Calculated properties

Li$_{2}$TaNbO$_{6}$ (R$\bar{3}$), at 9 GPa
functional: HSE06@PBE
theoretical energy gap: 4.88 eV

GeZrO$_{4}$ (P2$_{1}$/m)
functional: PBE
theoretical energy gap: 3.66 eV

YSc$_{2}$Al$_{3}$N$_{6}$ (Cm)
functional: PBE0
theoretical energy gap: 4.57 eV

GaAl$_{2}$Sb$_{3}$ (P3m1), at 3 GPa
functional: HSE06@PBE
theoretical energy gap: 1.38 eV

Ga$_{2}$AlAs$_{3}$ (P3m1), -0.8% biaxial strain in the (10-10) plane
functional: HSE06
theoretical energy gap: 1.38 eV

GeTe (F$\bar{4}$3m)
functional: r²SCAN+rVV10
theoretical energy gap: 0.00 eV
observed: GeTe (amorphous): optical gap = 0.5 eV (300 K, photon energy where absorption coefficient is 100 cm-1, optical absorption)

TiNbO$_{4}$ (Cmmm), -1.5% uniaxial strain along [100]
functional: r2SCAN
theoretical energy gap: 0.00 eV

GaHfN2F (P-6m2)
functional: GW (G0W0 from PBE)
theoretical energy gap: 2.44 eV